DFT results

1. monoclinic HfO2(001) between Ti3AlC(001) electrodes, added Nb atom (bonded to 4 O at 1.92 to 2.69 Å and 1 Al at 2.65 Å; 2.2 Å into the monoclinic HfO2(001) from the electrode's outer plane) at Nb on Hf's site (2.2 Å into the monoclinic HfO2(001) from the electrode's outer plane) in a stack: PBEsol ΔSCF on r2SCAN geometries (remark: atoms' shifts narrowly missed their lab check; one small model of the interface; the stack's own moments are left out; a final state screened by an electron from the metal, up to 1 eV under the poorly screened one; the oxide's binding energies are probably too high) Nb 3d XPS binding energy difference (solid vs. Fermi level minus gas-phase NbF₅ vs. vacuum level) -12.52 eV